Calculated properties

the gas-phase reaction SeHF → SeH + F / r2SCAN-D4//PBE0-D3(BJ) / bond dissociation enthalpy (BDE) at 298 K: 320.4 kJ mol⁻¹